First-principles data

## TiCu2 [P6/mmm]
DFT-LDA results
wavenumber of the lowest-lying optical phonon at the Brillouin zone centre (negative if imaginary): 81.50 cm^-1

## tetragonal CHN, at 6 gigapascals
r2SCAN+D3(BJ) results
wavenumber of the lowest-lying optical phonon at the Brillouin zone centre (negative if imaginary): 326.0 cm^-1

## K1 La2 Nb1 O6 [C2/m], +3% equibiaxial strain in (010)
r2SCAN meta-GGA results
wavenumber of the lowest-lying optical phonon at the Brillouin zone centre (negative if imaginary): 83.87 cm^-1

## Bi2 Ca1 S4 [R-3m]
DFT-LDA results
wavenumber of the lowest-lying optical phonon at the Brillouin zone centre (negative if imaginary): 35.93 cm^-1

## O5 Ru1 W1 [Amm2]
MACE-MPA-0 (machine-learned potential) results
wavenumber of the lowest-lying optical phonon at the Brillouin zone centre (negative if imaginary): 86.43 cm^-1

## Be1 Se1 Te1 Zn1 [Pmm2], uniaxial [001] strain of +1.2%
GGA-PBEsol results
wavenumber of the lowest-lying optical phonon at the Brillouin zone centre (negative if imaginary): 81.36 cm^-1
lattice thermal conductivity (κ<sub>xx</sub> + κ<sub>yy</sub> + κ<sub>zz</sub>)/3 at room temperature: 19.18 W/m·K
Tr(κ<sub>L</sub>)/3 at room temperature with zero isotopic mass variance: 20.79 W/m·K

## ScNbP2 [R-3m], on the lattice of ScZrP2
GGA-PBEsol results
wavenumber of the lowest-lying optical phonon at the Brillouin zone centre (negative if imaginary): 136.1 cm^-1

## InSb-IV [Cmcm], +2.4% uniaxial strain along [001], other dimensions held
GGA-PBEsol results
wavenumber of the lowest-lying optical phonon at the Brillouin zone centre (negative if imaginary): 15.62 cm^-1

## ordered Ga<sub>0.2</sub>Sc<sub>0.8</sub>N [I4/m]
SevenNet-l3i5 (machine-learned potential) results
wavenumber of the lowest-lying optical phonon at the Brillouin zone centre (negative if imaginary): 63.26 cm^-1

## La2S3 [R-3], on the lattice of Lu2S3
GGA-PBEsol results
wavenumber of the lowest-lying optical phonon at the Brillouin zone centre (negative if imaginary): -39.03 cm^-1
mean clamped-ion dielectric constant: 7.314
long-wavelength index of refraction (isotropic average): 2.704
refractive index difference n<sub>e</sub> − n<sub>o</sub>: -0.157
experiment: unstrained La2S3 (phase not stated): refractive index 2.85 (at 589 nm); unstrained La2S3 (γ, Th3P4-defect structure, I-43d): electronic permittivity 7

## ordered In<sub>0.25</sub>Ga<sub>0.75</sub>N [R3m]
GGA-PBEsol results
wavenumber of the lowest-lying optical phonon at the Brillouin zone centre (negative if imaginary): 73.93 cm^-1

## γ′-Ni<sub>4</sub>N, +2.4% equibiaxial strain in (001)
CHGNet 0.3.0 (machine-learned potential) results
wavenumber of the lowest-lying optical phonon at the Brillouin zone centre (negative if imaginary): -110.4 cm^-1

## Ge1 Li2 Se3 [Imm2], biaxially strained by +2% in the (001) plane, cell otherwise fixed
GGA-PBEsol results
wavenumber of the lowest-lying optical phonon at the Brillouin zone centre (negative if imaginary): 45.92 cm^-1

## Zr3ScAg4 [I4mm]
r2SCAN meta-GGA results
wavenumber of the lowest-lying optical phonon at the Brillouin zone centre (negative if imaginary): 67.04 cm^-1

## LaAl2Si2 [P-3m1], +3% biaxial strain in the (0001) plane, other dimensions held
PET-MAD-S 1.6 (machine-learned potential) results
wavenumber of the lowest-lying optical phonon at the Brillouin zone centre (negative if imaginary): 117.9 cm^-1

## Hf1 Mo1 Si1 [P-62m]
PET-OMAD-S (machine-learned potential) results
wavenumber of the lowest-lying optical phonon at the Brillouin zone centre (negative if imaginary): 90.47 cm^-1

## paramontroseite VO2 [Pnma], -2.4% biaxial strain in the (010) plane
r2SCAN meta-GGA results
wavenumber of the lowest-lying optical phonon at the Brillouin zone centre (negative if imaginary): 50.64 cm^-1

## Sc1 Sn1 Te1 [P4/nmm], biaxially strained by +1% in the (001) plane, cell otherwise fixed
r2SCAN meta-GGA results
wavenumber of the lowest-lying optical phonon at the Brillouin zone centre (negative if imaginary): 40.04 cm^-1

## Sc6InYN8 [R3m]
GGA-PBEsol results
wavenumber of the lowest-lying optical phonon at the Brillouin zone centre (negative if imaginary): 72.06 cm^-1
lattice thermal conductivity (κ<sub>xx</sub> + κ<sub>yy</sub> + κ<sub>zz</sub>)/3 at room temperature: 12.05 W/m·K
κ<sub>L</sub> perpendicular to c at room temperature: 13.73 W/m·K
phonon thermal conductivity along the c-axis at room temperature: 8.694 W/m·K
Tr(κ<sub>L</sub>)/3 at room temperature with zero isotopic mass variance: 12.06 W/m·K

## Ni1 P3 Si2 [Imm2]
GGA-PBEsol results
wavenumber of the lowest-lying optical phonon at the Brillouin zone centre (negative if imaginary): 130.9 cm^-1

## KSnFI2 [P21/m]
r2SCAN+rVV10 results
wavenumber of the lowest-lying optical phonon at the Brillouin zone centre (negative if imaginary): 37.45 cm^-1

## Al1 Se3 Te1 Tl1 Zn1 [P1], -0.5% equibiaxial strain in (001)
B3LYP results
wavenumber of the lowest-lying optical phonon at the Brillouin zone centre (negative if imaginary): 58.64 cm^-1

## MgHfAuZn [F-43m]
GGA-PBEsol results
wavenumber of the lowest-lying optical phonon at the Brillouin zone centre (negative if imaginary): 99.05 cm^-1

## BaMgAg2V2O8 [P-3], +2.25% uniaxial strain along [1-100]
r2SCAN meta-GGA results
wavenumber of the lowest-lying optical phonon at the Brillouin zone centre (negative if imaginary): 47.16 cm^-1